{"formula": "Sr2InO3Br", "sg": "P4/nmm", "xc": "r²SCAN+rVV10", "absolute value of eQV_zz/h at the bromine nucleus [MHz]": 15.5, "highest Br NQR frequency [MHz]": 7.77}